DFT results

α-cristobalite SiO2(101) slab terminated with NH2 at 4.9 groups/nm², reaction Mo(CO)6 → MoC6O6(NH2)* (in which the surface's Si-N bond parts, with what it took from the surface in brackets), slab cell with a surface area of 1.63 nm² by optB88-vdW//r2SCAN+rVV10 (remark: r2SCAN+rVV10 missed its lab check on barriers; the slab has a lower form; the surface is metastable, as it has a lower form) → activation barrier from the adsorbed state 1.55 eV, saddle-point energy relative to the isolated reactants 0.92 eV